Calculated properties

At the r²SCAN+rVV10 level, one Ni adatom on unsupported graphene with one missing C atom, under 4% biaxial tension (adsorbed state, relaxed) (remark: this method missed its lab check) shows an atom-to-midplane distance of the sheet of 0.79 Å. According to r²SCAN+rVV10, isolated K atom on substrate-free 1H-WS2 single layer with two side-by-side through-thickness S divacancies (at the highest point of the minimum-energy path through the sheet) has an atom-to-midplane distance of the sheet of 0.00 Å, a Q_B(K) of 0.68 e, a Hirshfeld atomic spin moment, K of 0.01 Bohr magnetons, a total magnetic moment of 1 Bohr magnetons, a minimum K–W distance of 2.66 Å and a minimum K–S distance of 3.08 Å. According to r²SCAN+rVV10, lone sodium adatom on suspended monolayer graphene with a carbon monovacancy (at the highest point of the minimum-energy path through the sheet) has an atom-to-midplane distance of the sheet of 0.02 Å, a Q_B(Na) of 0.81 e, a Hirshfeld atomic spin moment, Na of 0.07 Bohr magnetons, a total magnetic moment of 1 Bohr magnetons, a minimum Na–C distance of 1.94 Å and a deformation energy of the sheet of 3.74 eV. At the r²SCAN+rVV10 level, one In atom on free-standing monolayer h-BN with a six-atom hole (one ring) whose 6 rim atoms each carry one H (at the highest point of the minimum-energy path through the sheet) shows an atom-to-midplane distance of the sheet of 0.10 Å, a Q_B(In) of 0.30 e, a Hirshfeld atomic spin moment, In of 0.51 Bohr magnetons, a total magnetic moment of 1 Bohr magnetons, a minimum In–H distance of 2.13 Å and a minimum In–B distance of 2.62 Å. At the r²SCAN+rVV10 level, one tungsten atom on a free-standing graphene sheet with a 21.8° tilt boundary of 5- and 7-membered carbon rings (at the highest point of the minimum-energy path through the sheet) shows an atom-to-midplane distance of the sheet of 0.24 Å, a Q_B(W) of 1.78 e, a Hirshfeld atomic spin moment, W of 0.91 Bohr magnetons, a total magnetic moment of 0.89 Bohr magnetons, a minimum W–C distance of 1.93 Å and a deformation energy of the sheet of 11.47 eV. At the r²SCAN+rVV10 level, one Sr atom on free-standing pristine monolayer h-BN (where it lands) (remark: this method missed its lab check) shows an atom-to-midplane distance of the sheet of 3.48 Å. According to r²SCAN+rVV10, isolated rhenium atom on a free-standing hexagonal BN monolayer with a divacancy (adsorbed state, relaxed) (remark: this method missed its lab check) has an atom-to-midplane distance of the sheet of 0.89 Å. At the r²SCAN+rVV10 level, one Pb atom on free-standing monolayer 1H-MoS2 with one Mo vacancy (where it lands) (remark: this method missed its lab check) shows an atom-to-midplane distance of the sheet of 3.00 Å.